gaseous RuOI, name: iodooxoruthenium / ωB97M-V//ωB97X-D3(BJ) (remark: not checked against measurements; probably a little low, as the bonds to iodine come out too short) / anion vertical detachment energy: 3.09 eV